DFT-LDA gives a neutral Ni-on-Y antisite in YNiCuZn (R3m) (32-atom cell) a density of states N(E) averaged over approximately E_F ± 0.4 eV of 0.596 states/eV per atom.

HSE06 hybrid DFT predicts that the (110) surface of WAlO4 (C2/m) (4.8 Å film) has an electron affinity χ of 3.49 eV.

rev-vdW-DF2 predicts that a Nb atom occupying a Ta lattice site (Nb_Ta) (site 2 of 4) in monoclinic Ta7Mo (P2/m) (1 in 28) (remark: doubtful: it includes the strain energy of another functional's geometry) has a substitution energy E_sub of 0.03 eV.

r2SCAN meta-GGA gives a (1 0 0) slab of orthorhombic TiCoGeSi (Pmn2_1) (7.6 Å film) a mean nearest-neighbour distance of 2.369 Å, an extent of the slab's atomic coordinates along the surface normal of 6.214 Å and a smallest interatomic separation of 2.204 Å.

r2SCAN meta-GGA gives trigonal AuCu5Sn6 (P-3m1) an E_form of -0.02 eV atom⁻¹.

r2SCAN meta-GGA gives an Al atom occupying a Zn lattice site (Al_Zn) (site 1 of 2) in monoclinic MgZn2Te3 (P2_1) (1 in 8) a cell parameter a of 6.282 Å, a b of 6.278 Å, a cell length c of 9.862 Å, an average distance from the dopant site to its 4 nearest neighbors of 2.700 Å and a volumetric strain based on volume per atom of 1.632 %.

r2SCAN meta-GGA gives VNi3Se4 (P-43m) a cell parameter a of 5.398 Å.

r2SCAN+D3(BJ)-ATM+SOC gives tetragonal Ti5Si4 (P4_12_12) a density of states N(E) averaged over approximately E_F ± 0.4 eV of 0.598 states/eV per atom.

GGA-PBEsol gives Ge substituting for As (next to 2 Al and 2 Ga) in Ga2AlAs3 (I-4m2) (under -1.2% of biaxial strain in the (001) plane, 16.7% Ge) a cell parameter a of 3.963 Å, a cell length c of 17.55 Å, an average distance from the dopant site to its 4 nearest neighbors of 2.457 Å and a volumetric strain based on volume per atom of 1.482 %.

PBEsol0 predicts that Mg3Sn5O8 (P4mm) has a theoretical largest gap near E_F of 2.343 eV and a theoretical E_gap (HOMO-LUMO) of 2.343 eV.

optB88-vdW predicts that a (110)-oriented slab of Cs2NaScH6 (about 9 Å thick, with I for the outermost H) has a density of states N(E) averaged over approximately E_F ± 0.2 eV of 0.456 states/eV per atom.

r2SCAN meta-GGA gives Sr substituting for Nb in A15 Nb3Sn (Pm-3n) (1 in 24) a cell parameter a of 5.350 Å, an average distance from the dopant site to its 14 nearest neighbors of 3.227 Å and a volumetric strain based on volume per atom of 2.576 %.

GGA-PBEsol gives orthorhombic Ba2SrCl6 (Immm) an elastic Debye temperature θ_D of 209.2 K.

HISS gives a (11-20) slab of trigonal ordered InP0.5As0.25Sb0.25 (P3m1) (10.7 Å film) a theoretical E_gap of 1.57 eV.

PBEsol+SOC gives NaLiMgCoF6 (R3) a magnetic moment of 0.30 Bohr magnetons per atom.

BEEF-vdW predicts that an As atom occupying an O lattice site (As_O) in LiNbO3-type NiTiO3 (1 in 24) (remark: not the ground state; doubtful) has a theoretical largest gap near E_F of 0.379 eV.